Simulation summary

| crystal | system | method | remark | result |
|---|---|---|---|---|
| CH3CH(CH3)CH2CH(CH3)CH3(ads) → CH3CH(CH3)CH2C(CH3)CH3(ads) + H(ads) on the Ru(10-11) surface | - | harmonic transition-state theory on RPBE//rev-vdW-DF2 | the reactant is unbound in this method, so this means little | log10(kf/s⁻¹) at 200 °C 2.8; log10(kf/s⁻¹) at 300 °C 4.6; log10(kf/s⁻¹) at 400 °C 5.8 |
| reaction Mo((CH3)3CN)2(N(CH3)2)2* → Mo((CH3)3CN)2(N(CH3)2)* + N(CH3)2* on Mo(110) precovered with 9.1 H per nm² | slab area 1.75 × 10⁻¹⁴ cm² per cell | harmonic transition-state theory on r2SCAN+rVV10//rev-vdW-DF2 | the same calculation in rev-vdW-DF2 missed its lab check on clean surfaces' barriers; may be too fast, as any rise to the separated fragments isn't counted | log10(kf/s⁻¹) at 200 °C 5.6; log10(kf/s⁻¹) at 300 °C 6.9; log10(kf/s⁻¹) at 400 °C 7.9; base-10 logarithm of the reaction probability per incident gas molecule at 300 °C, if not blocked by the layer 0.0 |
| cyclo[CH(O)CHCHCHCHCH](ad) → C6H6(ad) + O(ad) on iridium (111) | - | harmonic transition-state theory on r2SCAN+rVV10//rev-vdW-DF2 | the same calculation in rev-vdW-DF2 missed its lab check on barriers | log10(kf/s⁻¹) at 200 °C -0.6; log10(kf/s⁻¹) at 300 °C 1.8; log10(kf/s⁻¹) at 400 °C 3.5; 300 °C reverse rate constant per site at unit coverages, log10(k/s⁻¹) -3.3 |
| Mo(PF3)6(ads) → Mo(PF3)5(ads) + PF3(ads) on Si-terminated t-MoSi2(112) | - | harmonic transition-state theory on r2SCAN+rVV10//rev-vdW-DF2 | the same calculation in rev-vdW-DF2 missed its lab check on barriers | log10(kf/s⁻¹) at 200 °C -2.5; log10(kf/s⁻¹) at 300 °C 0.2; log10(kf/s⁻¹) at 400 °C 2.1; 300 °C reverse rate constant per site at unit coverages, log10(k/s⁻¹) -0.6; log₁₀ of the surface reaction probability per collision from the gas phase at 300 °C -12.9 |
| HCOOH* → HCO* + OH* on CH2CHCH2-precovered Rh(111) (3.0 CH2CHCH2/nm²) | slab area 1.01 × 10⁻¹⁴ cm² per cell | harmonic transition-state theory on RPBE//rev-vdW-DF2 | the reactant is unbound in this method, so this means little | log10(kf/s⁻¹) at 200 °C 6.3; log10(kf/s⁻¹) at 300 °C 7.4; log10(kf/s⁻¹) at 400 °C 8.1 |
| CH3C(CH3)NC(CH3)NC(CH2)CH2(ads) → CH3C(CH2)NC(CH3)NC(CH2)CH2(ads) + H(ads) on the Cu(111) surface | - | harmonic transition-state theory on r2SCAN+rVV10//rev-vdW-DF2 | the same calculation in rev-vdW-DF2 missed its lab check on barriers | log10(kf/s⁻¹) at 200 °C 7.6; log10(kf/s⁻¹) at 300 °C 8.4; log10(kf/s⁻¹) at 400 °C 8.9; 300 °C reverse rate constant per site at unit coverages, log10(k/s⁻¹) 6.9 |
| the reaction HCN* → CN* + H* on Si/Ti-terminated C54-TiSi2(131) (axes a < b < c) | - | harmonic transition-state theory on RPBE//rev-vdW-DF2 | the surface itself rearranges | log10(kf/s⁻¹) at 200 °C 7.7; log10(kf/s⁻¹) at 300 °C 8.7; log10(kf/s⁻¹) at 400 °C 9.5 |
| surface reaction CH3CH* → CH3C* + H* on the Ni-terminated δ-Ni2Si(100) surface (axes b < a < c) | - | harmonic transition-state theory on optB88-vdW//rev-vdW-DF2 | the same calculation in rev-vdW-DF2 missed its lab check on barriers | log10(kf/s⁻¹) at 200 °C 5.4; log10(kf/s⁻¹) at 300 °C 6.8; log10(kf/s⁻¹) at 400 °C 7.8; 300 °C reverse rate constant per site at unit coverages, log10(k/s⁻¹) 9.4 |
| C6* chain cleavage to CCCC* and C2* over Ni/Si-terminated NiSi(111) | chain-C6: a chain of bare carbon atoms | harmonic transition-state theory on r2SCAN+rVV10//rev-vdW-DF2 | the same calculation in rev-vdW-DF2 missed its lab check on barriers; the surface itself rearranges; the saddle has no imaginary mode on a rigid slab; the barrier may be too low, as DFT didn't follow the whole path | log10(kf/s⁻¹) at 200 °C -1.0; log10(kf/s⁻¹) at 300 °C 1.6; log10(kf/s⁻¹) at 400 °C 3.4 |
| reaction NiCp2* + O* → Ni(cyclo[CCHCHCHCH])(Cp)* + OH* on Ni(111) | - | harmonic transition-state theory on r2SCAN+rVV10//rev-vdW-DF2 | the same calculation in rev-vdW-DF2 missed its lab check on barriers | 200 °C forward rate constant per site at unit coverages, log10(k/s⁻¹) 2.8; 300 °C forward rate constant per site at unit coverages, log10(k/s⁻¹) 4.5; 400 °C forward rate constant per site at unit coverages, log10(k/s⁻¹) 5.7; 300 °C reverse rate constant per site at unit coverages, log10(k/s⁻¹) -11.6 |
| dissociation of adsorbed IrF5 into adsorbed IrF4 and F on the Al/Ir-terminated IrAl(110) surface | - | harmonic transition-state theory on rev-vdW-DF2 | this method missed its lab check on barriers | log10(kf/s⁻¹) at 200 °C 9.8; log10(kf/s⁻¹) at 300 °C 10.4; log10(kf/s⁻¹) at 400 °C 10.8; 300 °C reverse rate constant per site at unit coverages, log10(k/s⁻¹) -0.3 |
| the reaction W(CH3)2* + O* → W(CH2)(CH3)* + OH* on W(110) | - | harmonic transition-state theory on optB88-vdW//rev-vdW-DF2 | the same calculation in rev-vdW-DF2 missed its lab check on barriers | 200 °C forward rate constant per site at unit coverages, log10(k/s⁻¹) -0.7; 300 °C forward rate constant per site at unit coverages, log10(k/s⁻¹) 1.7; 400 °C forward rate constant per site at unit coverages, log10(k/s⁻¹) 3.4; 300 °C reverse rate constant per site at unit coverages, log10(k/s⁻¹) 11.8 |